## CdHg5S6 [Pm]
Stillinger-Weber (force field) results
bulk modulus: 67 GPa

## tetragonal Ta2CoCu [P4/mmm, tetragonal]
EAM (force field) results
remark: doubtful: it relaxed to a cell whose proportions differ from the given one's by over 8%
bulk modulus: 134 GPa

## PbZrO3 [Pm-3m], on the lattice of PbTiO3
PBEsol results
bulk modulus: 316 GPa
experiment: unstrained PbZrO3 (orthorhombic (I), Pbam): bulk modulus = 154 GPa (K0' fixed at 4, Birch-Murnaghan fit, X-ray diffraction)

## β-tin Ge
GFN1-xTB (tight binding) results
bulk modulus: 102 GPa
experiment: Ge (Fd-3m): bulk modulus = 77.8 GPa